Compound; Space group; System; Theory; Remark; Result
FeAgO4; I-4, #82; (100) biaxial strain, ε = +1.6%; LDA; -; "density of states within about 0.2 eV of the Fermi level 0.638 states/eV per atom; spin polarisation near the Fermi level 64.04 %; largest spin moment on one atom 0.613 μB"
TaRh3; I4/mmm, #139; -; r²SCAN; -; "density of states within about 0.2 eV of the Fermi level 0.689 states/eV per atom; shear modulus (Hill average) 149.1 GPa; Young's modulus (Hill average) 380.2 GPa; elastic constant C11 414.4 GPa; elastic constant C12 220.9 GPa; elastic constant C13 208.1 GPa"
Y3Ru2Zn4; C2/m; +3% biaxial strain in the (001) plane; vdW-DF3-opt1; -; density of states within about 0.2 eV of the Fermi level 0.646 states/eV per atom
W2MoRh; R-3m; on the lattice of W2MoCo; HSE; -; "density of states within about 0.2 eV of the Fermi level 0.850 states/eV per atom; mean Fermi velocity 4.886 10⁵ m/s"
2H-NbSe2; P63/mmc; +4.5% uniaxial strain along [1-100]; HSE06+D3(BJ); -; "density of states within about 0.2 eV of the Fermi level 0.744 states/eV per atom; energy relative to the unstrained cell 18.37 meV/atom; uniaxial stress, positive in tension 6.627 GPa"
Cs2CrBr6; Fm-3m, #225; uniaxial [110] strain of +3%, laterally clamped; GGA-PBEsol; -; "density of states within about 0.2 eV of the Fermi level 1.222 states/eV per atom; spin polarisation near the Fermi level 66.16 %; largest spin moment on one atom 2.196 μB; energy relative to the unstrained cell 1.673 meV/atom; uniaxial stress, positive in tension 0.495 GPa"
Zr2WTi2C5; R3m; +1% uniaxial strain along [0001]; AM05; -; density of states within about 0.2 eV of the Fermi level 0.252 states/eV per atom
Ti4MnPd3; P4/mmm, #123; -; GGA-PBEsol; -; "density of states within about 0.2 eV of the Fermi level 1.036 states/eV per atom; shear modulus (Hill average) 54.16 GPa; Young's modulus (Hill average) 147.5 GPa; elastic constant C11 261.5 GPa; elastic constant C12 107.8 GPa; elastic constant C13 156.4 GPa"
TlPrS2; R-3m, #166; in the unit cell of KPrS2; GGA-PBEsol; doubtful: the run may have ended in a false, metastable or unconverged electronic or spin state; "density of states within about 0.2 eV of the Fermi level 2.041 states/eV per atom; mean Fermi velocity 0.466 10⁵ m/s"
Sc4SSe5; C2/m, #12; uniaxial [100] strain of +2.4%, laterally clamped; N12; doubtful: the average over energy may be far from the value at the Fermi level itself, and can even change the other way; density of states within about 0.2 eV of the Fermi level 0.136 states/eV per atom
Fe3Ir; P4/mmm, #123; (001) biaxial strain, ε = +1.2%; WC; -; "density of states within about 0.2 eV of the Fermi level 0.809 states/eV per atom; mean Fermi velocity 3.073 10⁵ m/s; spin polarisation near the Fermi level -1.04 %; largest spin moment on one atom 2.696 μB"
W2Si3; C2/m; -; r²SCAN; -; density of states within about 0.2 eV of the Fermi level 0.418 states/eV per atom